First-principles data

With rev-vdW-DF2, we obtain for the reaction H2* + Cl* → HCl* + H* on Ni-terminated δ-Ni2Si(100) (axes b < a < c) precovered with 5.7 Cl per nm² (1.05 nm² cell) a H–H separation in the transition state of the bond undergoing scission of 1.17 Å, a H···Cl distance in the TS geometry (bond making) of 1.53 Å, a magnitude of the imaginary frequency at the transition state in the rigid-slab approximation of 826 cm⁻¹, a net Bader charge of the adsorbate at the transition state of -0.34 e and a ZPE(TS) − ZPE(reactant state) of -0.13 eV.